Calculated properties

Task: estimate the r²SCAN result for ZrNi2Si2 (P4/nmm).
Answer: Im ε_inter at ħω = 0.5 eV 43, Im ε_inter at ħω = 0.75 eV 37, Im ε_inter at ħω = 1 eV 23, Im ε_inter at ħω = 1.25 eV 21, Im ε_inter at ħω = 1.5 eV 16 and Im ε_inter at ħω = 2 eV 20

Q: What does r²SCAN give for Ca3RhC4 (C2/m)?
A: The Im ε_inter at ħω = 3 eV is 8.1 and the Im ε_inter at ħω = 5 eV is 4.2.

Task: estimate the r²SCAN result for Ca5Zn4Ge (P4/mmm).
Answer: Im ε_inter at ħω = 3 eV 6.1 and Im ε_inter at ħω = 5 eV 4.1

Task: estimate the r²SCAN result for Mg3PdGa3 (C2/m).
Answer: Im ε_inter at ħω = 3 eV 13 and Im ε_inter at ħω = 5 eV 4.3

Q: What does r²SCAN give for ScNi2Sn (P63/mmc)?
A: The Im ε_inter at ħω = 3 eV is 13 and the Im ε_inter at ħω = 5 eV is 8.4.

Q: What does r²SCAN give for Pd2AgAs (P4/mmm)?
A: The Im ε_inter at ħω = 0.5 eV is 66, the Im ε_inter at ħω = 0.75 eV is 43, the Im ε_inter at ħω = 1 eV is 20, the Im ε_inter at ħω = 1.25 eV is 19, the Im ε_inter at ħω = 1.5 eV is 28 and the Im ε_inter at ħω = 2 eV is 18.

Q: What does r²SCAN give for NbNiRu (Amm2)?
A: The Im ε_inter at ħω = 3 eV is 28 and the Im ε_inter at ħω = 5 eV is 11.

Q: What does r²SCAN give for scrutinyite (PbO2)?
A: The Im ε_inter at ħω = 3 eV is 3.3 and the Im ε_inter at ħω = 5 eV is 5.2.

Task: estimate the r²SCAN result for ZrTi3Pd2 (P4mm).
Answer: Im ε_inter at ħω = 3 eV 10 and Im ε_inter at ħω = 5 eV 9.2

Q: What does r²SCAN give for La2Pd4ZnGe3 (P-4m2)?
A: The Im ε_inter at ħω = 3 eV is 8.1 and the Im ε_inter at ħω = 5 eV is 6.8.

Task: estimate the r²SCAN result for Ti3PO (Cmcm).
Answer: Im ε_inter at ħω = 0.5 eV 53, Im ε_inter at ħω = 0.75 eV 45, Im ε_inter at ħω = 1 eV 43, Im ε_inter at ħω = 1.25 eV 31, Im ε_inter at ħω = 1.5 eV 25 and Im ε_inter at ħω = 2 eV 24

Q: What does r²SCAN give for C16 Zr2Ni (I4/mcm)?
A: The Im ε_inter at ħω = 0.5 eV is 121, the Im ε_inter at ħω = 0.75 eV is 87, the Im ε_inter at ħω = 1 eV is 59, the Im ε_inter at ħω = 1.25 eV is 45, the Im ε_inter at ħω = 1.5 eV is 32 and the Im ε_inter at ħω = 2 eV is 21.

Task: estimate the r²SCAN result for CaLaAg2 (P4/mmm).
Answer: Im ε_inter at ħω = 0.5 eV 48, Im ε_inter at ħω = 0.75 eV 43, Im ε_inter at ħω = 1 eV 28, Im ε_inter at ħω = 1.25 eV 19, Im ε_inter at ħω = 1.5 eV 13 and Im ε_inter at ħω = 2 eV 8.6

Q: What does r²SCAN give for Mg3Ag4Ga (R-3m)?
A: The Im ε_inter at ħω = 0.5 eV is 52, the Im ε_inter at ħω = 0.75 eV is 25, the Im ε_inter at ħω = 1 eV is 16, the Im ε_inter at ħω = 1.25 eV is 9.7, the Im ε_inter at ħω = 1.5 eV is 12 and the Im ε_inter at ħω = 2 eV is 21.

Q: What does r²SCAN give for AgAu2 (Immm)?
A: The Im ε_inter at ħω = 3 eV is 6.8 and the Im ε_inter at ħω = 5 eV is 4.5.

Q: What does r²SCAN give for Nb5Co (Cmmm)?
A: The Im ε_inter at ħω = 3 eV is 19 and the Im ε_inter at ħω = 5 eV is 16.

Q: What does r²SCAN give for Ca2YIn9 (P4/mmm)?
A: The Im ε_inter at ħω = 3 eV is 6.4 and the Im ε_inter at ħω = 5 eV is 5.6.

Task: estimate the r²SCAN result for CaAu3Bi (Cmcm).
Answer: Im ε_inter at ħω = 0.5 eV 103, Im ε_inter at ħω = 0.75 eV 55, Im ε_inter at ħω = 1 eV 35, Im ε_inter at ħω = 1.25 eV 26, Im ε_inter at ħω = 1.5 eV 19 and Im ε_inter at ħω = 2 eV 15

Task: estimate the r²SCAN result for CaZn4 (I4/mmm).
Answer: Im ε_inter at ħω = 3 eV 8.8 and Im ε_inter at ħω = 5 eV 3.5

Q: What does r²SCAN give for Co2AlB2 (Cmmm)?
A: The Im ε_inter at ħω = 3 eV is 9.9 and the Im ε_inter at ħω = 5 eV is 10.

Q: What does r²SCAN give for AuAsSe (P1)?
A: The Im ε_inter at ħω = 3 eV is 11 and the Im ε_inter at ħω = 5 eV is 9.9.

Task: estimate the r²SCAN result for Sr2Pd2Au (Immm).
Answer: Im ε_inter at ħω = 3 eV 7.5 and Im ε_inter at ħω = 5 eV 5.1

Task: estimate the r²SCAN result for Hf5TaC4 (C2/m).
Answer: Im ε_inter at ħω = 3 eV 9.8 and Im ε_inter at ħω = 5 eV 8.1

Q: What does r²SCAN give for MnP-type CoAs?
A: The Im ε_inter at ħω = 0.5 eV is 31, the Im ε_inter at ħω = 0.75 eV is 23, the Im ε_inter at ħω = 1 eV is 23, the Im ε_inter at ħω = 1.25 eV is 26, the Im ε_inter at ħω = 1.5 eV is 27 and the Im ε_inter at ħω = 2 eV is 16.